DFT results

We ran PBE+U on the strontium calcium vanadium oxide SrCaV4O8 (space group No. 44) and found that its E_form is -2.60 eV/atom.
We ran PBE+D3(BJ) on the indium sulfide InS (space group No. 194) (NiAs-type before relaxation) and found that its E_form is -0.49 eV/atom. When InS (Pnnm) is measured, the formation enthalpy is -138.1 kJ/mol (298.15 K).
When Al6N5P (space group P3m1) is calculated with PET-OMAD-S (machine-learned potential), the E_form is -1.19 eV/atom.
We ran PBEsol+D3(BJ) on Zn3Te2S (space group No. 36) (remark: doubtful: it includes the strain energy of another functional's geometry) and found that its E_form is -0.47 eV/atom.
We ran SevenNet-l3i5 (machine-learned potential) on HfSiC2 (space group P3m1) and found that its E_form is -0.12 eV/atom.
When Hf4Zr3N7 (space group R-3m) is calculated with DFT (PBEsol), the E_form is -1.98 eV/atom.
When the potassium barium hydride KBaH3 (space group No. 221) is calculated with vdW-DF-cx, the E_form is -0.26 eV/atom.
We ran WC on InB5N2Sb4 (space group No. 156) (remark: doubtful: it includes the strain energy of another functional's geometry) and found that its E_form is 0.39 eV/atom.
We ran DFT (PBEsol) on the iron nickel telluride FeNiTe2 (space group No. 164) and found that its E_form is -0.10 eV/atom.
We ran DFT (PBEsol) on the thallium aluminum titanium sulfide TlAlTi2S6 (space group No. 25) and found that its E_form is -0.89 eV/atom.
We ran DFT (PBE) on Mn5Ga3Al2 intermetallic (space group No. 12) (FM state) and found that its E_form is -0.20 eV/atom.
When TiPt2NiSi4 (space group Pm) is calculated with MACE-MPA-0 (machine-learned potential), the E_form is -0.56 eV/atom.